First-principles data

platinum silicide [P6₃/mmc], lattice parameters set to PtGe values / OFR2 / mean density of states in a window of roughly ±0.2 eV centred on E_F 0.385 states/eV per atom / average band velocity magnitude at E_F 8.369 10⁵ m/s
Al₄InSb₄As [I-4] / PBEsol (remark: doubtful) / relative permittivity ε_r (electronic contribution, averaged over directions) 12.65 / orientationally averaged refractive index in the long-wavelength limit 3.557
niobium disulfide [R-3m], biaxial ε_∥ = +1.2%, (0001) plane / r2SCAN+D3(BJ) / atomic volume 20 Å^3/atom
Zn₂Cd₂MgO₅ [P1], biaxial ε_∥ = -3%, (001) plane / r²SCAN / lattice parameter along the a axis 3.246 angstrom / b 4.894 angstrom / lattice parameter c 8.822 angstrom / theoretical density 5.753 g/cc / mean distance to the closest neighbouring atom 2.001 angstrom / shortest Zn–X distance (X in the first shell) 1.940 angstrom
GaAlAu₁₀Mg₂ [P-4m2] / PBEsol / atomic volume 18 Å^3/atom
Na3LiO4 [Amm2] / r²SCAN (remark: doubtful: it relaxed to a cell whose proportions differ from the given one's by over 8%) / harmonic average of the effective mass of holes over crystal directions 7.469 m_0
SnNbTi₂S₈ [P2/m] / BEEF-vdW / mean density of states in a window of roughly ±0.4 eV centred on E_F 0.356 states/eV per atom
Ag₂Mn₂AsS₆ [C2] / HSE06 (remark: doubtful: it includes the strain energy of another functional's geometry) / E_rel (reference: C2/m ordering, 67% unlike pairs) -57.56 meV/atom
Cu₂Ni₃Ru [P3m1] / PET-OMat-S (machine-learned potential) (remark: without LO-TO splitting) / ω_max(Γ) 283 1/cm
AuTa₂ [C2/m] / HISS / calculated energy band gap 0.0 eV
MoWY₂Si₂C [Cm], uniaxially strained by -2% along [001] / r²SCAN / lattice parameter along the a axis 10.98 angstrom / b 3.874 angstrom / lattice parameter c 6.989 angstrom / theoretical density 7.153 g/cc / mean distance to the closest neighbouring atom 2.308 angstrom / shortest C–X distance (X in the first shell) 1.995 angstrom
Mg2V3O8 [C2/m] / HSE06 / calculated energy band gap 1.9 eV
ZnPb₂Mg₂Se₅ [Imm2] / B3LYP / calculated smallest direct gap 2.338 eV
yttrium hexaboride [Pm-3m], biaxial ε_∥ = -2%, (110) plane / PBEsol / calculated energy band gap 0.0 eV
In₄Au₃Co [P-3m1] / PET-OMat-S (machine-learned potential) / G_H 17.40 GPa / VRH-averaged elastic modulus E 48.58 GPa / elastic tensor component C11 90.50 GPa / elastic tensor component C12 73.34 GPa / elastic tensor component C13 58.94 GPa / elastic tensor component C33 146.2 GPa
spinel cadmium indate, under 4 GPa / GLLB-SC (remark: doubtful) / harmonic average of the effective mass of holes over crystal directions 1.549 m_0
ScTe₄ [P4/mcc] / HSE12s / calculated energy band gap 0.0 eV
NiPtCo₂Fe₆ [P4mm] / rVV10 / calculated energy band gap 0.0 eV
MgP₂ [Cmce] / SevenNet-l3i5 (machine-learned potential) / formation energy per atom -0.4 eV per atom
HfTa3Nb3C7 [R3m], at 7.5 GPa / r²SCAN / relative change in volume ΔV/V_0 -2.257 %
γ-Si3N4 [Fd-3m], +0.8% uniaxial strain along [110] / GFN1-xTB (tight binding) / electron effective mass m* 1.05 m_0 [measured: Si3N4 (amorphous): electron mass = 0.5 m_e (film, approximate value)]
MnScGe [P4/nmm] / r²SCAN / mean density of states in a window of roughly ±0.2 eV centred on E_F 0.491 states/eV per atom / spin polarisation of the electronic states near the Fermi level -52.45 % / G_H 68.28 GPa / VRH-averaged elastic modulus E 164.3 GPa / highest spin magnetic moment among all atomic sites 3.889 μB / ΔE relative to P-62m 9.49 meV/atom
Ni₃Pt₂CoSi₆ [P4mm], uniaxially strained by -1% along [110] / MACE-MPA-0 (machine-learned potential) / E_strain 0.918 meV/atom / tension-positive uniaxial stress -2.325 GPa
Bi₂ZrHf₃As₂ [P3m1] / r2SCAN+SOC / calculated energy band gap 0.0 eV